First-principles data

With r²SCAN+rVV10, we obtain for LuAlCl₆ (#5) a magnetic moment per atom of 0.00 μ_B/atom.
Calculations on K₃Na₃Lu₈O₁₅ (#156) with r²SCANh yield a magnetic moment per atom of 0.00 μ_B/atom.
With DFT (r2SCAN), we obtain for BeCoO2 (I-42d) a magnetic moment per atom of 0.00 μ_B/atom.
With PBE0, we obtain for potassium hexafluorotitanate (K₂TiF₆) (#225) a magnetic moment per atom of 0.00 μ_B/atom.
Calculations on calcium metasilicate (CaSiO₃) (#140) with DFT (r2SCAN) yield a magnetic moment per atom of 0.00 μ_B/atom.
With DFT (PBE), we obtain for GdAl₂Si₂ (#164) a magnetic moment per atom of 1.40 μ_B/atom.
With DFT (r2SCAN), we obtain for Tl3(BF4)F2 (P-421m) a magnetic moment per atom of 0.00 μ_B/atom.
Calculations on potassium orthovanadate (K₃VO₄) (#121) with r²SCAN+D3 yield a magnetic moment per atom of 0.00 μ_B/atom.